formula; space group; system; functional; remark; highest Γ-point phonon frequency [cm-1]
PdCuAl2; P-3m1; on the lattice of AuCuAl2; EAM (force field); without LO-TO splitting; 242
ordered InTe₀.₂₅Se₀.₂₅S₀.₅; P3m1, no. 156; -; PBE+D3(BJ); without LO-TO splitting; 260
RhCo3; R-3m; -; PET-OMat-S (machine-learned potential); without LO-TO splitting; 253
Cd2ZnS3; P3m1; -; DFT (PBEsol); without LO-TO splitting; 326
TiSi₂C₃; I4̄m2, no. 119; -; r2SCAN meta-GGA; without LO-TO splitting; 839
TiSiO₄; I4̄, no. 82; -; PW91; without LO-TO splitting; 1058
niobium sulfide Nb₅S₄; I4/m, no. 87; -; PET-OMat-S (machine-learned potential); without LO-TO splitting; 361
HfTa2O6; P-3m1; -; MACE-MPA-0 (machine-learned potential); "doubtful: it relaxed to a cell whose proportions differ from the given one's by over 8%; without LO-TO splitting"; 522